Within HSE06 hybrid DFT, the C_O–N_O complex in corundum (Al2O3) (charge +1, spin 1, about C1 symmetry, nucleus: Al with 5 O at 1.86 to 1.98 Å and 1 N at 1.96 Å, 2.76 Å from the atom with the most spin) (remark: the ground state is unsure; the isotropic part lacks core polarization) is found to have a ²⁷Al Fermi contact coupling A_iso of 37.4 MHz and a b(²⁷Al) = (A_∥ − A_iso)/2 of 2.93 MHz.